Calculated properties

BaMg2Cu2 (I4/mmm, tetragonal) ([001] axis strained uniaxially by +0.75%) was studied in r²SCAN, where its volume per atom equals 24 Å³/atom.
ZrTaW2Si2 (Fmm2, orthorhombic) was studied in PBEsol, where its volume per atom equals 16 Å³/atom.
Hf2TiTe6 (P-3m1, trigonal) (under biaxial strain of +2% in the (0001) plane, other dimensions fixed) was studied in rVV10 (remark: doubtful), where its elastic strain energy equals 7.085 meV/atom.
Within LDA, Ca2MoInN (P4/mmm, tetragonal) is found to have a total magnetic moment per atom of 0.1 Bohr magnetons per atom.
BaMgO2 (P4/nmm, tetragonal) was studied in HSE06, where its volume per atom equals 15 Å³/atom.
Within r²SCAN, Pd2In3 (P-3m1, trigonal) (uniaxially strained by +2.4% along [0001], zero transverse strain) (remark: doubtful: the k-mesh, or the interpolation on it, may be too coarse; without LO-TO splitting) is found to have a top zone-centre optical mode of 165 1/cm.
Within WC, Ag7Cu (Fmmm) is found to have a lowest optical-branch frequency at the BZ center (negative for an imaginary mode) of 63.52 1/cm.
Within MACE-MPA-0+D3(BJ) (machine-learned potential), ZnSeF (C2) (+2.4% biaxial strain in the (001) plane, other dimensions held) is found to have an elastic strain energy of 3.913 meV/atom and an avg. in-plane stress (+ = tension) of 1.221 GPa.
When Pt2Si (I4/mmm) is measured, the formation enthalpy is -213 kJ/mol (298 K). Pt2Si (Immm, orthorhombic) was studied in PET-OMat-S (machine-learned potential), where its E_form equals -0.4 eV per atom.
Within LDA, Ge2Se3 (R-3) is found to have a volume per atom of 22 Å³/atom.
Within PBEsol, Ca2Os2Ge2C (C2/m, monoclinic) is found to have a lowest optical-branch frequency at the BZ center (negative for an imaginary mode) of 104.1 1/cm.
Within MS1, Cd4Br3Cl5 (Pm, monoclinic) is found to have an effective mass of electrons of 0.36 m_e.
Mg2ZnO3 (Immm, orthorhombic) was studied in r²SCAN, where its volume per atom equals 9 Å³/atom.
YAgTe2 (P-3m1, trigonal) was studied in WC, where its effective mass of electrons equals 0.48 m_e.
Within r²SCAN+D3(BJ), AcHgO6I (P312) (-1.5% biaxial strain in the (0001) plane) is found to have a lowest optical-branch frequency at the BZ center (negative for an imaginary mode) of -51.36 1/cm, a relative permittivity ε_r (electronic contribution, averaged over directions) of 3.797, a mean long-wavelength refractive index of 1.949 and an extraordinary minus ordinary refractive index of -0.120.
Sn2SSe2Te (P3m1, trigonal) was studied in rVV10, where its calculated VBM–CBM gap equals 0.0 eV.
Within rev-vdW-DF2, PN (C2/m, monoclinic) is found to have a volume per atom of 20 Å³/atom.
Within PBEsol, Hg3ZnSeTe3 (R3m, rhombohedral) (remark: without LO-TO splitting) is found to have a top zone-centre optical mode of 180 1/cm.
As measured, unstrained Ga2O3 (β, C2/m) has a smallest direct gap of 4.9 eV (ARPES). Within GLLB-SC, Ga2O3 (Pbcn, orthorhombic) (ε_biax = +1% in the (010) plane) is found to have a calculated lowest direct band-gap energy E_dir of 4.707 eV.
La2TaNb3Ru6 (I4mm, tetragonal) was studied in PBEsol, where its volume per atom equals 18 Å³/atom.
Within HSE06, C4Nb7Mo (P3m1, trigonal) is found to have a calculated VBM–CBM gap of 0.0 eV.
InGa3N4 (Pmm2) was studied in PBEsol, where its volume per atom equals 12 Å³/atom.
Zr3TaV4Ge4 (I4mm) was studied in PBEsol (remark: without LO-TO splitting), where its top zone-centre optical mode equals 319 1/cm.
Ru3Zn (P-6m2, hexagonal) (under biaxial strain of +2% in the (10-10) plane, other dimensions fixed) was studied in PET-OMat-S (machine-learned potential), where its lowest optical-branch frequency at the BZ center (negative for an imaginary mode) equals 80.35 1/cm.